DFT results

At the r2SCAN ΔSCF on r2SCAN+rVV10 geometries level, a C atom (in C5H5F3O2; bonded to O and 2 C, and to C of the surface) of reacted trifluoroacetylacetone (enol) (turned into C6H8F3O2 (with CH3 from the slab, on Si)) on α-cristobalite SiO2(101) with OSiMe3 and OH coverages of 2.4 and 2.4 nm⁻² (areal coverage of 0.61 per square nanometer) (remark: its lab check passed, but had no case like this; one of several forms of this termination; other products may be lower) shows a binding energy E_b of the carbon 1s level with respect to the vacuum level of the surface without adsorbates (calibrated to one measured line) of 292.06 eV.